LAK on r2SCAN geometries predicts that a Zn atom (bonded to 5 O; 3.09 Å from the defect) at interstitial H (charge -1; as a hydroxyl; nearest metals Zn at 2.7 Å, In at 2.8 Å, Ga at 2.8 Å, In at 3.0 Å and Zn at 3.1 Å) in amorphous InGaZnO4 of low density (5.24 g/cm³) (remark: such values missed their lab check; a learned potential made the glass; metals trap two of the electrons, and in HSE06 such forms are almost never as stable as charge +1; includes a lasting rearrangement of the glass) has a ⁶⁷Zn C_Q of 22.7 MHz.